Relaxed structures from a DFT study of these cases:
- tetrakis(dimethylamido)hafnium adsorbed on θ-TaN(0001), with a full layer of NH in the places of the next N
- the reaction N-H* + Hf(NMe2)4 → N-Hf(NMe2)3* + HNMe2 (Hf(NMe2)4 = tetrakis(dimethylamido)hafnium) on θ-TaN(0001), with a full layer of NH in the places of the next N

They can include metastable forms and reference structures, such as a clean host or a free molecule. Learned potentials proposed many of the starting structures, and made any amorphous part.

A slab (C8H36HfN52Ta48), relaxed in r2SCAN+rVV10 with the first 36 atoms held:
145
Lattice="10.1499 0 0 -5.0749 8.79 0 0 0 32.5" pbc="T T F"
Ta 0 0 6
Ta 5.075 0 6
Ta 2.537 1.465 6
Ta 7.612 1.465 6
Ta 0 2.93 6
Ta 5.075 2.93 6
Ta -2.537 4.395 6
Ta 2.537 4.395 6
Ta 0 5.86 6
Ta 5.075 5.86 6
Ta -2.537 7.325 6
Ta 2.537 7.325 6
N 3.383 0 7.44
N 8.458 0 7.44
N 0.846 1.465 7.44
N 5.921 1.465 7.44
N -1.692 2.93 7.44
N 3.383 2.93 7.44
N 0.846 4.395 7.44
N 5.921 4.395 7.44
N -1.692 5.86 7.44
N 3.383 5.86 7.44
N -4.229 7.325 7.44
N 0.846 7.325 7.44
Ta 0 0 8.88
Ta 5.075 0 8.88
Ta 2.537 1.465 8.88
Ta 7.612 1.465 8.88
Ta 0 2.93 8.88
Ta 5.075 2.93 8.88
Ta -2.537 4.395 8.88
Ta 2.537 4.395 8.88
Ta 0 5.86 8.88
Ta 5.075 5.86 8.88
Ta -2.537 7.325 8.88
Ta 2.537 7.325 8.88
N 3.384 0 10.314
N 8.459 0 10.312
N 0.846 1.465 10.313
N 5.92 1.465 10.313
N -1.691 2.93 10.313
N 3.384 2.93 10.314
N 0.845 4.395 10.313
N 5.92 4.394 10.312
N -1.691 5.86 10.313
N 3.383 5.86 10.314
N -4.229 7.325 10.313
N 0.845 7.325 10.313
Ta 0 0 11.77
Ta 5.075 0 11.77
Ta 2.538 1.465 11.771
Ta 7.613 1.465 11.768
Ta 0 2.93 11.77
Ta 5.075 2.929 11.77
Ta -2.537 4.396 11.77
Ta 2.537 4.395 11.767
Ta 0 5.86 11.771
Ta 5.075 5.86 11.77
Ta -2.538 7.325 11.768
Ta 2.538 7.325 11.77
N 3.384 0 13.173
N 8.458 0 13.174
N 0.846 1.464 13.176
N 5.922 1.466 13.173
N -1.692 2.931 13.173
N 3.385 2.928 13.173
N 0.843 4.396 13.173
N 5.921 4.397 13.176
N -1.692 5.86 13.174
N 3.385 5.862 13.172
N -4.231 7.326 13.174
N 0.846 7.324 13.177
Ta 5.076 0.001 14.638
Ta 10.147 0 14.641
Ta 2.537 1.464 14.643
Ta 7.613 1.465 14.627
Ta -0.001 2.931 14.641
Ta 5.077 2.931 14.64
Ta -2.536 4.394 14.639
Ta 2.538 4.394 14.621
Ta -0.002 5.86 14.645
Ta 5.076 5.863 14.642
Ta -2.538 7.326 14.629
Ta 2.538 7.324 14.641
N 8.453 0.007 15.87
N 0.846 1.465 15.877
N 5.928 1.463 15.868
N 3.382 2.939 15.863
N 8.454 2.925 15.87
N 0.857 4.392 15.863
N 5.92 4.396 15.876
N -1.699 5.866 15.868
N 3.376 5.851 15.863
N -4.224 7.326 15.869
N 0.845 7.326 15.877
N -1.692 8.784 15.866
H 8.424 0.052 16.88
H 0.851 1.457 16.889
H 5.968 1.456 16.879
H 8.43 2.887 16.881
H 3.371 2.967 16.873
H 0.911 4.394 16.872
H 5.925 4.405 16.889
H 3.355 5.802 16.872
H -1.77 5.891 16.878
H 0.83 7.343 16.889
H -4.182 7.362 16.882
H -1.669 8.717 16.877
H -0.712 4.333 18.088
H 4.011 7.3 18.095
H 4.33 1.584 18.167
H 2.615 1.469 18.531
H -0.275 0.809 18.718
H -0.012 5.847 18.652
H 7.08 3.757 18.774
H 4.857 5.903 18.752
C 3.611 1.33 18.959
C -0.649 5.01 18.95
C 4.507 6.91 18.994
H 0.811 8.636 19.096
N -1.959 5.475 19.347
N 5.612 7.756 19.392
N -1.282 8.76 19.417
C 0.097 0.327 19.636
C 7.309 4.366 19.663
H 3.746 2.059 19.775
H -0.148 4.463 19.767
H 3.749 6.832 19.789
Hf -2.627 7.307 19.921
C 0.068 8.552 19.906
H 0.919 0.945 20.019
H 6.356 4.725 20.071
H 0.183 7.553 20.345
H 9.437 0.366 20.381
H 7.752 3.7 20.419
H 5.416 0.492 20.684
H -0.968 5.866 22.015
N -2.637 7.143 21.959
H -4.312 8.369 22.29
C -1.641 6.395 22.696
C -3.558 7.813 22.851
H -1.027 7.045 23.338
H -2.106 5.641 23.351
H -4.09 7.097 23.497
H -3.042 8.524 23.515

A slab (C8H36HfN52Ta48), relaxed in r2SCAN+rVV10 with the first 36 atoms held:
145
Lattice="10.1499 0 0 -5.0749 8.79 0 0 0 32.5" pbc="T T F"
Ta 0 0 6
Ta 5.075 0 6
Ta 2.537 1.465 6
Ta 7.612 1.465 6
Ta 0 2.93 6
Ta 5.075 2.93 6
Ta -2.537 4.395 6
Ta 2.537 4.395 6
Ta 0 5.86 6
Ta 5.075 5.86 6
Ta -2.537 7.325 6
Ta 2.537 7.325 6
N 3.383 0 7.44
N 8.458 0 7.44
N 0.846 1.465 7.44
N 5.921 1.465 7.44
N -1.692 2.93 7.44
N 3.383 2.93 7.44
N 0.846 4.395 7.44
N 5.921 4.395 7.44
N -1.692 5.86 7.44
N 3.383 5.86 7.44
N -4.229 7.325 7.44
N 0.846 7.325 7.44
Ta 0 0 8.88
Ta 5.075 0 8.88
Ta 2.537 1.465 8.88
Ta 7.612 1.465 8.88
Ta 0 2.93 8.88
Ta 5.075 2.93 8.88
Ta -2.537 4.395 8.88
Ta 2.537 4.395 8.88
Ta 0 5.86 8.88
Ta 5.075 5.86 8.88
Ta -2.537 7.325 8.88
Ta 2.537 7.325 8.88
N 3.384 0.001 10.313
N 8.458 0 10.313
N 0.846 1.465 10.314
N 5.92 1.465 10.313
N -1.691 2.93 10.313
N 3.383 2.93 10.313
N 0.845 4.395 10.313
N 5.921 4.395 10.314
N -1.691 5.859 10.313
N 3.383 5.86 10.313
N -4.23 7.325 10.313
N 0.846 7.325 10.314
Ta 0 0 11.77
Ta 5.075 0 11.771
Ta 2.538 1.465 11.77
Ta 7.613 1.465 11.769
Ta 0 2.93 11.771
Ta 5.075 2.93 11.77
Ta -2.537 4.395 11.771
Ta 2.537 4.395 11.768
Ta 0 5.86 11.771
Ta 5.075 5.86 11.77
Ta -2.537 7.325 11.767
Ta 2.538 7.325 11.77
N 3.385 0.002 13.173
N 8.458 -0.001 13.174
N 0.845 1.465 13.176
N 5.921 1.466 13.174
N -1.691 2.929 13.175
N 3.384 2.93 13.173
N 0.845 4.395 13.173
N 5.922 4.395 13.176
N -1.691 5.859 13.173
N 3.384 5.86 13.173
N 0.846 7.326 13.177
N 5.919 7.325 13.172
Ta 5.076 0.002 14.644
Ta 10.148 0 14.642
Ta 2.538 1.467 14.641
Ta 7.613 1.464 14.631
Ta 0 2.932 14.64
Ta 5.074 2.93 14.638
Ta -2.536 4.394 14.644
Ta 2.537 4.395 14.627
Ta 0 5.86 14.641
Ta 5.075 5.861 14.64
Ta -2.537 7.326 14.621
Ta 2.539 7.324 14.64
N 8.455 0.002 15.869
N 0.846 1.464 15.876
N 5.925 1.469 15.868
N 3.381 2.937 15.869
N 8.457 2.924 15.868
N 0.854 4.395 15.87
N 5.921 4.395 15.877
N -1.696 5.871 15.863
N 3.38 5.853 15.869
N -4.218 7.324 15.862
N 0.845 7.325 15.877
N -1.699 8.783 15.863
H 8.396 0.006 16.881
H 0.835 1.457 16.888
H 5.965 1.526 16.879
H 8.468 2.862 16.88
H 3.371 2.977 16.88
H 0.903 4.393 16.881
H 5.916 4.375 16.889
H 3.36 5.811 16.879
H -1.726 5.916 16.872
H -4.175 7.324 16.871
H 0.857 7.33 16.889
H -1.723 8.751 16.873
H -0.796 4.587 18.103
H 4.003 1.456 18.181
H 4.39 7.113 18.156
H 5.003 0.047 18.502
H 0.811 2.754 18.723
H -2.463 4.48 18.663
H 2.056 6.628 18.716
H 5.127 8.619 18.688
C 4.628 0.973 18.946
H 4.773 3.695 18.984
C -1.424 4.308 18.959
C 4.452 7.816 18.999
N 5.719 1.831 19.349
N -1.218 2.926 19.332
N 3.144 8.337 19.337
C 0.179 2.658 19.621
C 2.219 7.253 19.61
H 3.971 0.715 19.794
C 5.23 3.12 19.806
H -1.181 4.992 19.789
H 4.913 7.283 19.846
Hf 7.657 1.442 19.861
H 1.237 7.633 19.915
H 0.313 1.641 20.011
H 6.045 3.73 20.215
H 0.575 3.347 20.382
H 2.582 6.593 20.413
H 4.475 3.014 20.601
N 7.702 1.563 21.9
H -1.38 3.357 22.087
H 1.509 8.578 22.09
C 7.036 0.568 22.712
C 8.276 2.61 22.713
H 6.229 1.009 23.318
H 7.51 3.128 23.313
H 7.73 0.069 23.406
H -1.128 2.216 23.421

A slab (C8H36HfN52Ta48), relaxed in r2SCAN+rVV10 with the first 36 atoms held:
145
Lattice="10.1499 0 0 -5.0749 8.79 0 0 0 32.5" pbc="T T F"
Ta 0 0 6
Ta 5.075 0 6
Ta 2.537 1.465 6
Ta 7.612 1.465 6
Ta 0 2.93 6
Ta 5.075 2.93 6
Ta -2.537 4.395 6
Ta 2.537 4.395 6
Ta 0 5.86 6
Ta 5.075 5.86 6
Ta -2.537 7.325 6
Ta 2.537 7.325 6
N 3.383 0 7.44
N 8.458 0 7.44
N 0.846 1.465 7.44
N 5.921 1.465 7.44
N -1.692 2.93 7.44
N 3.383 2.93 7.44
N 0.846 4.395 7.44
N 5.921 4.395 7.44
N -1.692 5.86 7.44
N 3.383 5.86 7.44
N -4.229 7.325 7.44
N 0.846 7.325 7.44
Ta 0 0 8.88
Ta 5.075 0 8.88
Ta 2.537 1.465 8.88
Ta 7.612 1.465 8.88
Ta 0 2.93 8.88
Ta 5.075 2.93 8.88
Ta -2.537 4.395 8.88
Ta 2.537 4.395 8.88
Ta 0 5.86 8.88
Ta 5.075 5.86 8.88
Ta -2.537 7.325 8.88
Ta 2.537 7.325 8.88
N 3.383 0 10.314
N 8.458 0 10.312
N 0.846 1.465 10.313
N 5.921 1.465 10.314
N -1.692 2.93 10.314
N 3.383 2.93 10.314
N 0.846 4.395 10.314
N 5.921 4.395 10.312
N -1.691 5.861 10.313
N 3.383 5.859 10.314
N -4.228 7.325 10.313
N 0.845 7.325 10.313
Ta 0 0 11.768
Ta 5.075 0 11.77
Ta 2.537 1.465 11.77
Ta 7.612 1.465 11.771
Ta 0 2.93 11.77
Ta 5.075 2.93 11.77
Ta -2.537 4.396 11.769
Ta 2.538 4.395 11.771
Ta 0 5.86 11.77
Ta 5.075 5.86 11.768
Ta -2.537 7.325 11.771
Ta 2.537 7.325 11.768
N 3.383 0 13.175
N 8.457 0.001 13.173
N 0.845 1.466 13.173
N 5.922 1.465 13.175
N -1.693 2.931 13.175
N 3.384 2.929 13.175
N 0.846 4.394 13.175
N 5.922 4.395 13.172
N -1.691 5.861 13.174
N 3.384 5.859 13.172
N -4.229 7.326 13.173
N 0.845 7.325 13.173
Ta -0.002 0.003 14.632
Ta 5.077 0 14.637
Ta 2.536 1.464 14.636
Ta 7.612 1.465 14.645
Ta -0.003 2.929 14.638
Ta 5.075 2.932 14.635
Ta -2.537 4.398 14.634
Ta 2.538 4.394 14.647
Ta 0.003 5.859 14.636
Ta 5.078 5.86 14.632
Ta -2.537 7.325 14.646
Ta 2.536 7.323 14.631
N 3.386 0.006 15.874
N 0.845 1.463 15.869
N 5.914 1.466 15.874
N -1.694 2.938 15.87
N 3.387 2.923 15.872
N 0.841 4.393 15.873
N 5.921 4.394 15.868
N -1.686 5.857 15.869
N 3.39 5.867 15.865
N 0.847 7.324 15.868
N 5.91 7.327 15.865
N 3.385 8.781 15.866
H 3.407 0.037 16.886
H 0.846 1.467 16.88
H 5.874 1.472 16.885
H 3.414 2.879 16.883
H -1.721 3.002 16.881
H 0.81 4.36 16.885
H 5.936 4.382 16.88
H -1.627 5.836 16.881
H 3.412 5.901 16.875
H 0.84 7.313 16.88
H 5.868 7.328 16.874
H 3.392 8.75 16.875
H 2.767 4.411 18.121
H -2.683 7.417 18.115
H 7.526 1.332 18.169
H 9.239 1.453 18.544
H -3.386 5.896 18.661
H 1.955 2.122 18.751
H 1.922 5.819 18.757
H -0.319 7.968 18.784
C 8.239 1.595 18.963
C 2.264 4.813 19.011
C -2.744 6.726 18.968
H 5.962 3.081 19.063
N -1.434 6.251 19.35
N 8.052 2.959 19.404
N 1.153 3.976 19.408
C 1.582 2.614 19.664
C -0.544 7.351 19.669
H 8.099 0.874 19.786
H 3.016 4.895 19.813
H -3.24 7.263 19.795
C 6.698 3.171 19.88
Hf -0.763 4.418 19.92
H 0.755 2.003 20.048
H 0.411 6.984 20.065
H 6.579 4.173 20.309
H 2.389 2.575 20.413
H -0.976 8.013 20.436
H 6.418 2.447 20.661
N -0.776 4.571 21.959
H -2.459 5.831 21.997
H 0.912 3.369 22.311
C -1.795 5.299 22.684
C 0.136 3.904 22.862
H -2.418 4.633 23.304
H -1.353 6.048 23.36
H -0.382 3.174 23.506
H 0.64 4.62 23.53

A slab (C8H36HfN52Ta48), relaxed in r2SCAN+rVV10 with the first 36 atoms held:
145
Lattice="10.1499 0 0 -5.0749 8.79 0 0 0 32.5" pbc="T T F"
Ta 0 0 6
Ta 5.075 0 6
Ta 2.537 1.465 6
Ta 7.612 1.465 6
Ta 0 2.93 6
Ta 5.075 2.93 6
Ta -2.537 4.395 6
Ta 2.537 4.395 6
Ta 0 5.86 6
Ta 5.075 5.86 6
Ta -2.537 7.325 6
Ta 2.537 7.325 6
N 3.383 0 7.44
N 8.458 0 7.44
N 0.846 1.465 7.44
N 5.921 1.465 7.44
N -1.692 2.93 7.44
N 3.383 2.93 7.44
N 0.846 4.395 7.44
N 5.921 4.395 7.44
N -1.692 5.86 7.44
N 3.383 5.86 7.44
N -4.229 7.325 7.44
N 0.846 7.325 7.44
Ta 0 0 8.88
Ta 5.075 0 8.88
Ta 2.537 1.465 8.88
Ta 7.612 1.465 8.88
Ta 0 2.93 8.88
Ta 5.075 2.93 8.88
Ta -2.537 4.395 8.88
Ta 2.537 4.395 8.88
Ta 0 5.86 8.88
Ta 5.075 5.86 8.88
Ta -2.537 7.325 8.88
Ta 2.537 7.325 8.88
N 3.383 0 10.313
N 8.458 0 10.313
N 0.846 1.464 10.313
N 5.921 1.466 10.313
N -1.692 2.93 10.313
N 3.384 2.93 10.313
N 0.846 4.395 10.313
N 5.921 4.395 10.314
N -1.691 5.86 10.314
N 3.383 5.86 10.313
N -4.229 7.325 10.313
N 0.846 7.325 10.314
Ta 0 0 11.771
Ta 5.075 0.001 11.77
Ta 2.538 1.465 11.769
Ta 7.613 1.465 11.77
Ta 0 2.93 11.769
Ta 5.075 2.931 11.771
Ta -2.537 4.395 11.77
Ta 2.537 4.396 11.769
Ta 0 5.86 11.771
Ta 5.075 5.86 11.77
Ta -2.537 7.325 11.77
Ta 2.537 7.325 11.77
N 3.384 0 13.172
N 0.846 1.464 13.173
N 5.922 1.467 13.175
N -1.692 2.929 13.173
N 3.384 2.931 13.173
N 0.845 4.396 13.173
N 5.921 4.395 13.176
N -1.691 5.86 13.175
N 3.383 5.861 13.174
N -4.229 7.325 13.175
N 0.844 7.326 13.175
N 3.384 8.788 13.175
Ta 0 -0.001 14.645
Ta 5.075 0.004 14.635
Ta 2.54 1.464 14.632
Ta 7.615 1.464 14.636
Ta -0.002 2.929 14.631
Ta 5.075 2.931 14.646
Ta -2.537 4.395 14.637
Ta 2.537 4.398 14.632
Ta 0 5.861 14.645
Ta 5.074 5.859 14.636
Ta -2.538 7.326 14.635
Ta 2.535 7.324 14.638
N 3.384 -0.001 15.868
N 0.852 1.472 15.865
N 5.926 1.462 15.869
N -1.69 2.93 15.868
N 3.373 2.932 15.865
N 0.847 4.385 15.865
N 5.924 4.399 15.875
N -1.697 5.862 15.874
N 3.383 5.859 15.869
N -4.226 7.319 15.873
N 0.844 7.332 15.87
N 3.38 8.788 15.873
H 5.988 1.444 16.88
H 0.871 1.507 16.874
H 3.33 2.931 16.874
H 8.453 2.916 16.88
H 0.856 4.353 16.874
H 5.944 4.43 16.886
H -1.735 5.868 16.885
H 3.383 5.866 16.881
H -4.201 7.282 16.884
H 0.814 7.394 16.881
H -1.674 8.779 16.88
H 3.351 8.753 16.886
H 0.25 0.022 18.143
H 4.932 3.039 18.121
H -0.094 5.698 18.167
H 1.622 5.819 18.526
H 4.218 1.519 18.654
H 4.51 6.53 18.749
H -0.616 1.43 18.753
H 7.303 3.567 18.798
C 9.877 0.427 19.021
C 4.865 2.342 18.967
C 0.626 5.968 18.952
H -1.646 7.458 19.046
N 6.172 1.854 19.346
N 0.445 7.336 19.38
N 3.688 8.376 19.399
C 7.071 2.943 19.677
C 4.116 7.015 19.658
H 0.463 0.518 19.836
H 4.373 2.876 19.798
H 0.491 5.255 19.784
Hf 6.841 0.017 19.9
C -0.907 7.557 19.859
H 3.283 6.399 20.019
H 8.022 2.563 20.071
H -1.022 8.565 20.277
H 6.644 3.601 20.45
H 4.907 6.972 20.423
H -1.185 6.844 20.651
N 6.8 0.159 21.939
H 5.192 1.508 21.98
H 3.33 7.634 22.287
C 5.814 0.928 22.666
C 2.581 8.207 22.84
H 5.148 0.286 23.265
H 6.288 1.636 23.364
H 8.197 0.086 23.527
H 2.01 7.5 23.462

A slab (C8H36HfN52Ta48), relaxed in r2SCAN+rVV10 with the first 36 atoms held:
145
Lattice="10.1499 0 0 -5.0749 8.79 0 0 0 32.5" pbc="T T F"
Ta 0 0 6
Ta 5.075 0 6
Ta 2.537 1.465 6
Ta 7.612 1.465 6
Ta 0 2.93 6
Ta 5.075 2.93 6
Ta -2.537 4.395 6
Ta 2.537 4.395 6
Ta 0 5.86 6
Ta 5.075 5.86 6
Ta -2.537 7.325 6
Ta 2.537 7.325 6
N 3.383 0 7.44
N 8.458 0 7.44
N 0.846 1.465 7.44
N 5.921 1.465 7.44
N -1.692 2.93 7.44
N 3.383 2.93 7.44
N 0.846 4.395 7.44
N 5.921 4.395 7.44
N -1.692 5.86 7.44
N 3.383 5.86 7.44
N -4.229 7.325 7.44
N 0.846 7.325 7.44
Ta 0 0 8.88
Ta 5.075 0 8.88
Ta 2.537 1.465 8.88
Ta 7.612 1.465 8.88
Ta 0 2.93 8.88
Ta 5.075 2.93 8.88
Ta -2.537 4.395 8.88
Ta 2.537 4.395 8.88
Ta 0 5.86 8.88
Ta 5.075 5.86 8.88
Ta -2.537 7.325 8.88
Ta 2.537 7.325 8.88
N 3.383 0 10.313
N 8.458 0 10.314
N 0.846 1.464 10.314
N 5.921 1.466 10.313
N -1.692 2.93 10.314
N 3.384 2.93 10.313
N 0.845 4.394 10.313
N 5.921 4.396 10.313
N -1.691 5.86 10.313
N 3.383 5.86 10.313
N -4.23 7.326 10.314
N 0.846 7.325 10.313
Ta -0.001 0 11.773
Ta 5.076 0 11.768
Ta 2.537 1.465 11.77
Ta 7.613 1.465 11.771
Ta 0 2.929 11.77
Ta 5.076 2.931 11.77
Ta -2.537 4.396 11.769
Ta 2.538 4.395 11.769
Ta 0 5.859 11.77
Ta 5.075 5.861 11.77
Ta -2.538 7.326 11.769
Ta 2.538 7.325 11.771
N 3.385 0 13.172
N 8.456 -0.001 13.178
N 0.847 1.462 13.177
N 5.922 1.467 13.174
N -1.693 2.931 13.174
N 3.385 2.93 13.173
N 0.845 4.393 13.173
N 5.921 4.397 13.174
N -1.69 5.861 13.173
N 3.383 5.86 13.173
N -4.23 7.327 13.176
N 0.845 7.324 13.173
Ta 5.078 0.003 14.63
Ta 10.145 0 14.649
Ta 2.542 1.464 14.637
Ta 7.614 1.467 14.64
Ta -0.002 2.925 14.636
Ta 5.078 2.933 14.641
Ta -2.537 4.4 14.635
Ta 2.537 4.394 14.631
Ta 0.002 5.857 14.64
Ta 5.075 5.863 14.638
Ta -2.538 7.327 14.633
Ta 2.536 7.321 14.639
N 0.854 1.466 15.873
N 5.919 1.464 15.872
N -1.694 2.937 15.866
N 3.384 2.934 15.867
N 0.849 4.385 15.862
N 5.923 4.401 15.871
N -1.691 5.864 15.871
N 3.383 5.855 15.871
N -4.224 7.323 15.874
N 0.839 7.329 15.87
N -1.686 8.784 15.863
N 3.37 8.787 15.873
H 5.879 1.432 16.885
H 0.903 1.472 16.883
H 8.441 2.949 16.877
H 3.376 2.972 16.878
H 0.857 4.355 16.871
H 5.945 4.413 16.883
H 3.398 5.843 16.882
H -1.701 5.882 16.883
H -4.187 7.319 16.885
H 0.786 7.351 16.881
H -1.648 8.756 16.872
H 3.26 8.778 16.88
H -0.715 1.307 18.092
H 3.043 1.541 18.249
H 4.952 3.213 18.399
H -0.093 5.289 18.435
H 1.55 5.921 18.372
H 4.341 7.507 18.353
C 8.927 1.322 19.066
H 8.299 2.218 19.091
C 0.721 5.703 19.051
H 3.176 0.053 19.192
C 3.414 1.12 19.195
N 8.132 0.133 19.282
C 3.883 7.729 19.329
N 4.838 1.327 19.359
C 5.172 2.736 19.367
H 6.239 2.886 19.567
H 3.29 6.851 19.615
H 1.041 4.908 19.745
N 0.289 6.891 19.749
H -0.452 1.434 19.846
Hf 1.137 8.737 19.948
H 2.841 1.594 20.009
H -1.727 6.289 19.995
H 4.614 3.281 20.144
H 4.697 7.828 20.065
C -0.858 6.613 20.591
H -1.161 7.504 21.153
H -0.647 5.822 21.326
N 6.328 0.338 21.947
H 4.425 1.201 22.139
H 3.194 8.342 22.124
C 2.403 8.765 22.748
C 5.271 0.897 22.761
H 7.901 0.846 23.272
H 5.614 1.784 23.315
H 4.9 0.176 23.507
H 2.148 8.019 23.517

A slab (C8H36HfN52Ta48), relaxed in r2SCAN+rVV10 with the first 36 atoms held:
145
Lattice="10.1499 0 0 -5.0749 8.79 0 0 0 32.5" pbc="T T F"
Ta 0 0 6
Ta 5.075 0 6
Ta 2.537 1.465 6
Ta 7.612 1.465 6
Ta 0 2.93 6
Ta 5.075 2.93 6
Ta -2.537 4.395 6
Ta 2.537 4.395 6
Ta 0 5.86 6
Ta 5.075 5.86 6
Ta -2.537 7.325 6
Ta 2.537 7.325 6
N 3.383 0 7.44
N 8.458 0 7.44
N 0.846 1.465 7.44
N 5.921 1.465 7.44
N -1.692 2.93 7.44
N 3.383 2.93 7.44
N 0.846 4.395 7.44
N 5.921 4.395 7.44
N -1.692 5.86 7.44
N 3.383 5.86 7.44
N -4.229 7.325 7.44
N 0.846 7.325 7.44
Ta 0 0 8.88
Ta 5.075 0 8.88
Ta 2.537 1.465 8.88
Ta 7.612 1.465 8.88
Ta 0 2.93 8.88
Ta 5.075 2.93 8.88
Ta -2.537 4.395 8.88
Ta 2.537 4.395 8.88
Ta 0 5.86 8.88
Ta 5.075 5.86 8.88
Ta -2.537 7.325 8.88
Ta 2.537 7.325 8.88
N 3.383 0 10.313
N 8.458 0 10.313
N 0.846 1.465 10.314
N 5.92 1.465 10.313
N -1.691 2.93 10.313
N 3.383 2.929 10.313
N 0.845 4.395 10.313
N 5.921 4.395 10.314
N -1.691 5.86 10.313
N 3.383 5.861 10.313
N -4.23 7.325 10.313
N 0.846 7.325 10.314
Ta 0 0 11.771
Ta 5.075 0 11.77
Ta 2.538 1.465 11.771
Ta 7.613 1.465 11.768
Ta 0 2.93 11.77
Ta 5.075 2.93 11.77
Ta -2.537 4.395 11.771
Ta 2.538 4.395 11.767
Ta 0 5.86 11.771
Ta 5.075 5.86 11.771
Ta -2.538 7.325 11.769
Ta 2.538 7.325 11.77
N 3.384 0 13.174
N 8.458 0 13.173
N 0.847 1.465 13.177
N 5.921 1.465 13.173
N -1.691 2.931 13.173
N 3.384 2.928 13.173
N 0.844 4.396 13.173
N 5.921 4.396 13.176
N -1.692 5.86 13.175
N 3.384 5.861 13.172
N -4.229 7.326 13.175
N 0.845 7.325 13.176
Ta 5.075 0.002 14.638
Ta 10.148 -0.001 14.641
Ta 2.539 1.464 14.644
Ta 7.613 1.466 14.627
Ta 0 2.93 14.641
Ta 5.076 2.93 14.641
Ta -2.536 4.395 14.64
Ta 2.538 4.394 14.621
Ta -0.002 5.86 14.644
Ta 5.075 5.862 14.642
Ta -2.538 7.326 14.63
Ta 2.538 7.325 14.641
N 8.454 0.007 15.87
N 0.846 1.465 15.877
N 5.928 1.464 15.869
N 3.381 2.939 15.864
N 8.455 2.924 15.87
N 0.857 4.393 15.863
N 5.92 4.396 15.876
N -1.697 5.864 15.868
N 3.377 5.851 15.863
N -4.225 7.326 15.87
N 0.845 7.326 15.877
N -1.69 8.783 15.868
H 8.428 0.051 16.88
H 0.846 1.458 16.889
H 5.967 1.454 16.88
H 8.429 2.888 16.88
H 3.366 2.974 16.874
H 0.908 4.394 16.871
H 5.928 4.406 16.888
H 3.353 5.807 16.871
H -1.763 5.885 16.879
H 0.83 7.34 16.889
H -4.188 7.361 16.882
H -1.661 8.714 16.878
H -0.689 4.289 18.107
H 3.991 7.304 18.12
H 4.328 1.629 18.189
H 2.607 1.471 18.513
H 0.007 5.823 18.622
H 4.848 5.889 18.727
H -0.26 0.795 18.758
H 7.101 3.742 18.783
C -0.626 4.993 18.948
C 3.597 1.339 18.958
C 4.505 6.891 19
H 0.816 8.672 19.061
N -1.937 5.466 19.332
N 5.617 7.726 19.398
N -1.279 8.761 19.381
C 0.114 0.296 19.666
C 7.328 4.366 19.663
H 3.702 2.048 19.796
H -0.121 4.473 19.78
H 3.762 6.795 19.808
Hf -2.611 7.299 19.898
C 0.073 8.559 19.868
H 0.943 0.904 20.053
H 6.373 4.733 20.06
H 0.2 7.552 20.283
H 9.459 0.33 20.417
H 7.764 3.711 20.433
H 5.41 0.484 20.663
N -2.581 7.16 21.938
H -0.879 5.927 21.957
H -4.288 8.327 22.308
C -1.531 6.465 22.651
C -3.48 7.83 22.85
H -0.901 7.152 23.239
H -1.942 5.725 23.355
H -2.965 8.593 23.456
H -3.944 7.121 23.554
